Calculated properties

Q: What does HSE06 hybrid DFT give for Sr2NpHfO6 (C2/m, No. 12)?
A: The calculated smallest direct gap is 3.77 eV.

Q: What does r2SCAN meta-GGA give for CaPt2Al2 (I4/mmm, No. 139)?
A: The width of the hyperbolic region is 0.00 eV and the average interband ε₂ between 800 and 2500 nm is 35.